Simulation summary

Ag₃AuCd₂O₈ (#2) by MACE-MPA-0 (machine-learned potential) -> E_form -0.48 eV per atom
PbPtO₃ (#63) by PBEsol -> E_form -0.85 eV per atom
MnZnCr₃AlSe₈ (#160) by vdW-DF2 (remark: doubtful: it includes the strain energy of another functional's geometry) -> E_form -0.60 eV per atom
C₁₆H₁₀HgN₄S₄ (#5) by SCAN+rVV10 (remark: doubtful: it includes the strain energy of another functional's geometry) -> E_form 0.02 eV per atom